HSE06 hybrid DFT gives trigonal AgLaSe2O8 (P-3m1, No. 164) a calculated E_gap of 4.3 eV.
DFT (PBEsol) predicts that a (11-20) slab of hexagonal AlNb4C2P (P-6m2, No. 187) (7.9 Å film) has an average DOS within approximately ±0.2 eV of the Fermi level of 0.692 states/eV per atom.
BEEF-vdW gives the (010) surface of MnFe2Ni3 (Amm2) (3.4 Å film) a work function of 4.5 eV.
HSE06 hybrid DFT predicts that Cs substituting for K in KSrSb (P63/mmc) (1 in 16) has a substitution energy of 0.4 eV.